DFT results

At the r²SCAN level, a neutral vacant Pd site (site 1 of 2) in Pd5PtLa8 (#82) (28-atom cell, from the pure elements) shows a formation energy of 1.78 eV.

At the PBEsol+D3(BJ) level, a neutral vacant Se site (site 2 of 3) in HgCdSSe (#156) (36-atom cell, from the pure elements) (remark: doubtful: it includes the strain energy of another functional's geometry) shows a formation energy of 2.09 eV.

According to HSE, a neutral vacant Se site (site 3 of 3) in Zn7SSe6 (#44) (28-atom cell, from the pure elements) has a formation energy of 3.90 eV.

At the SevenNet-l3i5 (machine-learned potential) level, a neutral Si vacancy in SiBi3O7 (P63) (44-atom cell, from the pure elements) shows a formation energy of 10.62 eV.

According to r²SCAN+SOC, a neutral S vacancy (next to 1 Ta and 2 Zr) in Zr3TaS8 (R-3m) (24-atom cell, from the pure elements) (remark: doubtful: it includes the strain energy of another functional's geometry) has a formation energy of 3.81 eV.

At the GGA-PBEsol level, a neutral S-on-Te antisite defect in SnGeSTe (#6) (32-atom cell, from the pure elements) shows a formation energy of -0.48 eV.

According to SevenNet-l3i5 (machine-learned potential), a neutral vacant Al site in Al4Ni2CoRu (#123) (32-atom cell, from the pure elements) has a formation energy of 2.78 eV.

At the SevenNet-l3i5 (machine-learned potential) level, a neutral Ga-on-Cr antisite in Ti2Cr2GaS8 (Imm2) (26-atom cell, from the pure elements) shows a formation energy of 0.72 eV.

According to HSE, a neutral Cu-on-In antisite defect in InCuCa (#157) (27-atom cell, from the pure elements) (remark: doubtful: it includes the strain energy of another functional's geometry) has a formation energy of 0.86 eV.

According to GGA-PBEsol, a neutral vacant Pd site (next to 2 Bi, 8 Pd and 2 Ti) in BiPd6Ti (#123) (32-atom cell, from the pure elements) has a formation energy of 1.58 eV.

At the r²SCAN+SOC level, a neutral H interstitial in PtIr5Hf2 (#55) (32-atom cell, from the pure elements) (remark: doubtful: it includes the strain energy of another functional's geometry) shows a formation energy of 0.25 eV.

At the PET-OMAD-S (machine-learned potential) level, a neutral vanadium-on-Ta antisite defect in VNb2Ta2N5 (#187) (40-atom cell, from the pure elements) shows a formation energy of 0.13 eV.